Computed values

ClF$_{6}$Pu$_{2}$ in Immm, #71
functional: r2SCAN+U
reflectivity at 450 nm: 8 %
reflectivity at 550 nm: 9 %
reflectivity at 633 nm: 9 %
reflectivity at 650 nm: 9 %

La$_{5}$Mg in P-62m, #189
functional: DFT (r2SCAN)
reflectivity at 450 nm: 69 %
reflectivity at 550 nm: 74 %
reflectivity at 633 nm: 73 %
reflectivity at 650 nm: 72 %

YPtCuGe2 in I-4m2
functional: DFT (r2SCAN)
reflectivity at 450 nm: 44 %
reflectivity at 550 nm: 46 %
reflectivity at 633 nm: 50 %
reflectivity at 650 nm: 51 %

Ba$_{3}$Ga$_{9}$Rh$_{2}$ in Immm, #71
functional: DFT (r2SCAN)
reflectivity at 450 nm: 49 %
reflectivity at 550 nm: 52 %
reflectivity at 633 nm: 54 %
reflectivity at 650 nm: 55 %

Au$_{2}$BaIn$_{5}$ in C2/m, #12
functional: DFT (r2SCAN)
reflectivity at 450 nm: 68 %
reflectivity at 550 nm: 69 %
reflectivity at 633 nm: 71 %
reflectivity at 650 nm: 71 %

Fe2AuAl in I4/mmm
functional: DFT (r2SCAN)
reflectivity at 450 nm: 48 %
reflectivity at 550 nm: 56 %
reflectivity at 633 nm: 62 %
reflectivity at 650 nm: 63 %

BiLa$_{2}$Rh$_{5}$Zn$_{2}$ in P4/mbm, #127
functional: DFT (r2SCAN)
reflectivity at 450 nm: 47 %
reflectivity at 550 nm: 52 %
reflectivity at 633 nm: 51 %
reflectivity at 650 nm: 51 %

Mg$_{4}$ScSr in F-43m, #216
functional: DFT (r2SCAN)
reflectivity at 450 nm: 59 %
reflectivity at 550 nm: 47 %
reflectivity at 633 nm: 36 %
reflectivity at 650 nm: 38 %